First-principles data

Q: What does r2SCAN+rVV10//rev-vdW-DF2 give for the reaction Mo(HCl)NCl3* → MoNCl3* + HCl* on Mo/N-terminated β-Mo2N(001) (remark: the same calculation in rev-vdW-DF2 missed its lab check; only an estimate, as no saddle converged)?
A: The activation energy from the adsorbed reactant is 0.26 eV.

Q: What does DD-r2SCAN give for a vacancy of O next to a vacancy of O in alpha-quartz SiO2 [P3221] (in its lowest form at each charge) (remark: not checked against measurements)?
A: The minimum principal component of the elastic dipole tensor for q = 0 (positive = expansive) is -11.5 eV, the middle principal value of the elastic dipole tensor P$_{ij}$ at q = 0 (positive = expands the crystal) is -3.9 eV and the maximum eigenvalue of the elastic dipole tensor P$_{ij}$ for q = 0 (positive = expansive) is 0.3 eV.

Task: estimate the PBE0-D4//rev-vdW-DF2 result for solid Al(C4H11N)(Me)Cl2 (C4H11N has SMILES CC(C)(C)N) (molecular crystal, P212121, Z = 4 (primitive cell)) (remark: the same calculation in rev-vdW-DF2 missed its lab check on differences between like compounds; melting and decomposition are ignored; this method overstates metal-organics' vapor pressures, on average over tenfold).
Answer: log10(p$_{vap}$/Pa) at 25 °C -1.6, log10(p$_{vap}$/Pa) at 100 °C 1.9, log10(p$_{vap}$/Pa) at 150 °C 3.5, log10(p$_{vap}$/Pa) at 200 °C 4.8 and sublimation temperature at 1 Torr vapor pressure 380 K

Q: What does harmonic transition-state theory on rev-vdW-DF2 give for the reaction RuCp2* → Ru(cyclo[CCHCHCHCH])(Cp)* + H* on Al-terminated RuAl(100) (remark: this method missed its lab check on barriers; the barrier may be too low, as DFT didn't follow the whole path)?
A: The base-10 logarithm of the forward reaction rate constant in s⁻¹ at 200 °C is 3.4, the base-10 logarithm of the forward reaction rate constant in s⁻¹ at 300 °C is 4.9, the base-10 logarithm of the forward reaction rate constant in s⁻¹ at 400 °C is 6.0, the base-10 logarithm of the per-site reverse rate constant in s⁻¹ at 300 °C and unit coverages is -9.4 and the log10 of the reaction probability per incident gas molecule at 300 °C is -6.5.

Task: estimate the ωB97M-V//ωB97X-D3(BJ) result for the gas-phase dissociation SiMe(NH2)2⁺ → Si(NH2)2⁺ + CH3 (remark: not checked against measurements).
Answer: D(0 K) 4.52 eV

Q: What does DFT (r2SCAN) give for Cl at a vacancy trap on the Ni sublattice of Ni-Al compound Ni$_{3}$Al [Pm-3m] (Cl coordination: 4 Ni + 4 Al) (remark: not checked against measurements; run without spin, though r2SCAN would give the crystal moments; the small cell strains the interstitial, raising its energy)?
A: The interstitial Cl–vacancy binding energy without zero-point correction (positive = attractive) is 3.55 eV and the interstitial Cl–vacancy binding energy including zero-point energy (positive = attractive) is 3.58 eV.

Q: What does r2SCAN ΔSCF on r2SCAN+rVV10 geometries give for a surface Hf atom (bonded to 6 O, and to As of the adsorbate; 1.9 Å below the adsorbate-free surface's top heavy atom) beside intact adsorbed AsH3 on HfO$_{2}$(-111) (monoclinic, hydroxylated, 2.3 terminal OH nm⁻² + 2.3 bridging OH nm⁻²) (surface coverage 0.76 nm⁻²) (remark: its lab check passed, but had no case like this; less sure for a transition metal in a compound)?
A: The ΔE$_{B}$(Hf 4f7/2) relative to the substrate line is 0.10 eV, the initial-state component of the Hf 4f7/2 binding energy shift with respect to the substrate line is 0.09 eV and the final-state (screening) contribution to the Hf 4f7/2 binding energy shift from the substrate line is 0.01 eV.

Q: What does harmonic transition-state theory on RPBE//rev-vdW-DF2 give for the reaction star-C4* → CCC* + C* on Co/Si-terminated CoSi(100) (star-C4: three bare carbon atoms around a fourth) (remark: the surface itself rearranges)?
A: The base-10 logarithm of the per-site reverse rate constant in s⁻¹ at 300 °C and unit coverages is 2.2.